Task: estimate the LDA result for Ti3Ge5As (C2).
Answer: enthalpy of formation -0.56 eV/atom

Q: What does HSE06 give for SrMg2PAs (P3m1)?
A: The C$_{13}$ is 27.11 GPa, the C$_{33}$ is 100.5 GPa, the C$_{44}$ is 45.08 GPa, the Poisson's ratio (Hill) is 0.199, the polycrystalline longitudinal elastic wave velocity v$_l$ is 5.737 km/s and the isotropic aggregate V$_S$ is 3.515 km/s.